DFT results

At the DFT (PBEsol) level, Ga2ZnPd4Sc (space group Immm, No. 71) shows a calculated band gap of 0.00 eV.